Calculated properties

| formula | case | method | remark | result |
|---|---|---|---|---|
| freestanding (100)-oriented tetragonal ZrO$_2$ (P42/nmc) thin film with a thickness of 8 cation layers | nitrogen incorporated at both surfaces, 1 × (2 N replacing 3 O) per side in each 37 Å² surface cell, axes of the 3.6 × 3.6 × 5.2 Å cell | r2SCAN+rVV10 | not checked against measurements; it may have no barrier to the lower form; only metastable | interlayer spacing between cation layers 1 and 2 (numbered from the surface, averaged over both faces) 1.660 Å; interlayer spacing between cation layers 2 and 3 (numbered from the surface, averaged over both faces) 1.696 Å; interlayer spacing between cation layers 3 and 4 (numbered from the surface, averaged over both faces) 1.918 Å; interlayer spacing between cation layers 4 and 5 (numbered from the surface, averaged over both faces) 1.708 Å |
| a free-standing (111) film of 2 cation layers cut from polar orthorhombic (Pca21) HfO2 | polar axis c, bare | r2SCAN+rVV10 | not checked against measurements | cation layer 1–2 spacing (numbering from the +P face) 2.925 Å |
| freestanding (110)-oriented tetragonal Hf$_{0.5}$Zr$_{0.5}$O$_2$ (P42/nmc) thin film with a thickness of 6 cation layers | planes indexed in a 3.6 × 3.6 × 5.2 Å lattice, alternating hafnium and zirconium planes, 2 Cl replacing oxygen at each of 1 site(s) per 26 Å² per face | r2SCAN+rVV10 | not checked against measurements; the film left that phase as it relaxed, and what it became depends on the search | interlayer spacing between cation layers 1 and 2 (numbered from the surface, averaged over both faces) 2.344 Å; interlayer spacing between cation layers 2 and 3 (numbered from the surface, averaged over both faces) 2.712 Å; interlayer spacing between cation layers 3 and 4 (numbered from the surface, averaged over both faces) 2.354 Å |